Calculated properties

RPBE gives a (0001) slab of Ag<sub>2</sub>Pt<sub>4</sub>RuNi<sub>2</sub> in P-3m1, #164 (remark: on (0001), next to Ag) a DFT-RPBE O<sub>2</sub> dissociation barrier starting from the gas-phase molecule of 1.42 eV, a transition-state energy E<sub>TS</sub> for dissociative adsorption of O<sub>2</sub> with the RPBE functional of 1.42 eV and a RPBE energy of O<sub>2</sub> fragments coadsorbed on neighboring sites of 1.34 eV. RPBE gives the (10-10) surface of Cu3As in P63/mmc (remark: on (10−10), next to As and Cu) a DFT-RPBE O<sub>2</sub> dissociation barrier starting from the gas-phase molecule of 0.33 eV and a RPBE energy of O<sub>2</sub> fragments coadsorbed on neighboring sites of -1.70 eV.